With r2SCAN+rVV10, we obtain for AuGaBr5 (C2/c) a DOS at the Fermi level of 0.052 per eV per atom.
Calculations on Ti6ZnAl3 (#11) with r²SCAN yield a DOS at the Fermi level of 0.42 per eV per atom.
Calculations on Sc8PtAg2 (C2/m) with r²SCAN yield a DOS at the Fermi level of 0.45 per eV per atom.
Calculations on MnNiGe (#189) with r²SCAN yield a DOS at the Fermi level of 0.49 per eV per atom.
With r²SCAN, we obtain for PdGeSb (P21/c) a DOS at the Fermi level of 0.12 per eV per atom.
Calculations on WMnIr6 (#123) with r²SCAN yield a DOS at the Fermi level of 0.57 per eV per atom.
With r²SCAN, we obtain for BiAm3Ru4O14 (#166) a DOS at the Fermi level of 0.29 per eV per atom.
With r²SCAN, we obtain for Ba2ReO3N (Cmcm) a DOS at the Fermi level of 0.32 per eV per atom.
With r²SCAN, we obtain for La6PdAu (#139) a DOS at the Fermi level of 1.15 per eV per atom.
Calculations on LaFe5Ga7 (Imm2) with r²SCAN yield a DOS at the Fermi level of 0.47 per eV per atom.
Calculations on AgGa3Cr8Se16 (#115) with r²SCAN yield a DOS at the Fermi level of 0.23 per eV per atom.
Calculations on Ti10CSb6 (#162) with r²SCAN yield a DOS at the Fermi level of 0.56 per eV per atom.
Calculations on Pd3AuSn2 (#26) with r²SCAN yield a DOS at the Fermi level of 0.31 per eV per atom.
Calculations on Fe2InO4 (#12) with r2SCAN+U yield a DOS at the Fermi level of 0.13 per eV per atom.
With r²SCAN, we obtain for SrPtAuAl2 (#129) a DOS at the Fermi level of 0.51 per eV per atom.
Calculations on TaFe4Pt (#216) with r²SCAN yield a DOS at the Fermi level of 0.33 per eV per atom.
Calculations on SmRh (#221) with r²SCAN yield a DOS at the Fermi level of 0.57 per eV per atom.
Calculations on CaMg4Pd15 (#123) with r²SCAN yield a DOS at the Fermi level of 0.88 per eV per atom.
With r²SCAN, we obtain for Co2FeSe4 (C2/m) a DOS at the Fermi level of 0.27 per eV per atom.
Calculations on V3Cr3As2 (R32) with r²SCAN yield a DOS at the Fermi level of 0.58 per eV per atom.
With r²SCAN, we obtain for Sc4Ga5Al (#83) a DOS at the Fermi level of 0.48 per eV per atom.
With r²SCAN, we obtain for SrRu2Si2 (#70) a DOS at the Fermi level of 0.21 per eV per atom.
Calculations on La5NiTe2 (#55) with r2SCAN+rVV10 yield a DOS at the Fermi level of 0.96 per eV per atom.
Calculations on PtAgAu (#12) with r²SCAN yield a DOS at the Fermi level of 0.40 per eV per atom.
Calculations on ZrPdCu (#107) with r²SCAN yield a DOS at the Fermi level of 0.45 per eV per atom.
With r²SCAN, we obtain for La2YCu2Al7 (#166) a DOS at the Fermi level of 0.39 per eV per atom.
Calculations on Ba3Ga2Sn7 (P2/m) with r²SCAN yield a DOS at the Fermi level of 0.45 per eV per atom.
With r²SCAN, we obtain for Hf7Ni3 (#186) a DOS at the Fermi level of 0.97 per eV per atom.
Calculations on Ti3MoAl (#63) with r²SCAN yield a DOS at the Fermi level of 0.96 per eV per atom.
With r²SCAN, we obtain for PuCoSn (P-62m) a DOS at the Fermi level of 1.18 per eV per atom.
With r²SCAN, we obtain for Hf2Rh3Ir3 (#47) a DOS at the Fermi level of 0.72 per eV per atom.
Calculations on Ti4Zn5 (#139) with r²SCAN yield a DOS at the Fermi level of 0.40 per eV per atom.